Computed values

monoclinic Sr₂CoB₂O₆ (C2/m) by r²SCAN+U -> largest spin magnetic moment in an atom-centered sphere 2.63 Bohr magnetons
Hf3Mn2Au (P4/mmm) by DFT (r2SCAN) -> largest spin magnetic moment in an atom-centered sphere 3.16 Bohr magnetons
monoclinic ordered GdCBr₀.₅Cl₀.₅ (Cm) by r²SCAN+rVV10 -> largest spin magnetic moment in an atom-centered sphere 6.90 Bohr magnetons
orthorhombic Mg₂CrO₅B (Pbam) by r²SCAN+U -> largest spin magnetic moment in an atom-centered sphere 2.41 Bohr magnetons, energy of the lowest competing magnetic order relative to the lowest altermagnetic order -0.7 meV per magnetic atom
orthorhombic SnMnCaO₄ (Imma) by r²SCAN+U -> largest spin magnetic moment in an atom-centered sphere 4.26 Bohr magnetons, energy of the lowest competing magnetic order relative to the lowest altermagnetic order -2.3 meV per magnetic atom
monoclinic Rh₃CrAs₄ (Pm) by DFT (r2SCAN) -> largest spin magnetic moment in an atom-centered sphere 2.52 Bohr magnetons
orthorhombic InScMnS₃ (Cmcm) by DFT (r2SCAN) -> largest spin magnetic moment in an atom-centered sphere 3.96 Bohr magnetons
rhombohedral CrAuS₂ (R3̄m) by DFT (r2SCAN) -> largest spin magnetic moment in an atom-centered sphere 2.74 Bohr magnetons
monoclinic MnNb₂O₆ (manganese niobate) (C2/m) by r²SCAN+U -> largest spin magnetic moment in an atom-centered sphere 4.19 Bohr magnetons
rhombohedral UIn₃Y₃Se₈ (R3̄m) by r²SCAN+rVV10 -> largest spin magnetic moment in an atom-centered sphere 2.01 Bohr magnetons
triclinic IrAg₂Cl₂F₄ (P1̄) by DFT (r2SCAN) -> largest spin magnetic moment in an atom-centered sphere 0.50 Bohr magnetons
hexagonal Sc₂N (P6₃mc) by DFT (r2SCAN) -> largest spin magnetic moment in an atom-centered sphere 0.20 Bohr magnetons, average spin splitting within 1 eV below the valence band maximum 0.029 eV, average spin splitting in the lowest 1 eV of unoccupied states 0.027 eV, highest degree of spin polarisation of an electric current 0.0 %, energy of the lowest competing magnetic order relative to the lowest altermagnetic order 2.7 meV per magnetic atom
monoclinic SnUK₂Se₄ (P2/m) by r²SCAN+rVV10 -> largest spin magnetic moment in an atom-centered sphere 2.02 Bohr magnetons
hexagonal Sn₂MnTi₆ (P6̄2m) by DFT (r2SCAN) -> largest spin magnetic moment in an atom-centered sphere 1.19 Bohr magnetons
monoclinic NiCoZr₄Sb₂ (Pm) by DFT (r2SCAN) -> largest spin magnetic moment in an atom-centered sphere 1.25 Bohr magnetons
BaCuO2 (C2/m) by r²SCAN+U -> largest spin magnetic moment in an atom-centered sphere 0.45 Bohr magnetons
SrCr2SnO6 (R3) by r²SCAN+U -> largest spin magnetic moment in an atom-centered sphere 2.44 Bohr magnetons
tetragonal Cu₄Pd₄Ni (I4/mmm) by DFT (r2SCAN) -> largest spin magnetic moment in an atom-centered sphere 0.94 Bohr magnetons
V3(PO4)2 (P21/c) by r²SCAN+U -> largest spin magnetic moment in an atom-centered sphere 2.30 Bohr magnetons, energy of the lowest competing magnetic order relative to the lowest altermagnetic order -7.9 meV per magnetic atom
cubic CuCoSc₂ (Fm3̄m) by DFT (r2SCAN) -> largest spin magnetic moment in an atom-centered sphere 1.35 Bohr magnetons
triclinic Ti₂LaSr₃O₈ (P1) by r²SCAN+U -> largest spin magnetic moment in an atom-centered sphere 0.56 Bohr magnetons
CrCoZn2 (P4mm) by DFT (r2SCAN) -> largest spin magnetic moment in an atom-centered sphere 2.69 Bohr magnetons
hexagonal FeMoP₂ (P6₃/mmc) by DFT (r2SCAN) -> largest spin magnetic moment in an atom-centered sphere 1.81 Bohr magnetons, average spin splitting within 1 eV below the valence band maximum 0.028 eV, average spin splitting in the lowest 1 eV of unoccupied states 0.040 eV, highest degree of spin polarisation of an electric current 0.0 %, energy of the lowest competing magnetic order relative to the lowest altermagnetic order 4.5 meV per magnetic atom
triclinic PaCr₂BeO₆ (P1) by r²SCAN+U -> largest spin magnetic moment in an atom-centered sphere 3.00 Bohr magnetons
rhombohedral MnTl₂GeBr₆ (R3̄) by r²SCAN+U+rVV10 -> largest spin magnetic moment in an atom-centered sphere 4.51 Bohr magnetons
rhombohedral Co₂K₃Br₈ (R3̄m) by r²SCAN+U+rVV10 -> largest spin magnetic moment in an atom-centered sphere 2.49 Bohr magnetons
rhombohedral PuY₃Tl₄Te₈ (R3̄m) by r²SCAN+rVV10 -> largest spin magnetic moment in an atom-centered sphere 4.99 Bohr magnetons
parageorgbokiite (Cu₅O₈Se₂Cl₂) by r²SCAN+U -> largest spin magnetic moment in an atom-centered sphere 0.68 Bohr magnetons, average spin splitting within 1 eV below the valence band maximum 0.022 eV, average spin splitting in the lowest 1 eV of unoccupied states 0.008 eV, energy of the lowest competing magnetic order relative to the lowest altermagnetic order 1.7 meV per magnetic atom
orthorhombic CoFeO₅P (Pnma) by r²SCAN+U -> largest spin magnetic moment in an atom-centered sphere 3.90 Bohr magnetons, average spin splitting within 1 eV below the valence band maximum 0.016 eV, average spin splitting in the lowest 1 eV of unoccupied states 0.004 eV, energy of the lowest competing magnetic order relative to the lowest altermagnetic order 9.3 meV per magnetic atom
BaSrCu4V4O16 (I-42d) by r²SCAN+U -> largest spin magnetic moment in an atom-centered sphere 0.71 Bohr magnetons, average spin splitting within 1 eV below the valence band maximum 0.013 eV, average spin splitting in the lowest 1 eV of unoccupied states 0.015 eV, energy of the lowest competing magnetic order relative to the lowest altermagnetic order 0.0 meV per magnetic atom
Tl-2234 (Tl-2234) by r²SCAN+U -> largest spin magnetic moment in an atom-centered sphere 0.55 Bohr magnetons
tetragonal RuFeYSi₂ (I4̄m2) by DFT (r2SCAN) -> largest spin magnetic moment in an atom-centered sphere 2.41 Bohr magnetons